DFT results

Formula & Theory & Valence offset (film less substrate) [eV] \\
\hline
YOF(0001)/Bi2Te2Se(0001) heterointerface & r2SCAN+rVV10 with HSE06 band edges & -2.35 \\